Simulation summary

Hg<sub>3</sub>Cd<sub>3</sub>S<sub>3</sub>TeSe<sub>2</sub> (space group P31m) by PBE+D3(BJ) (remark: doubtful: it includes the strain energy of another functional's geometry) -> enthalpy of mixing ΔH<sub>mix</sub> from the P3m1 end members CdHgSTe and CdHgSSe -1.145 meV/atom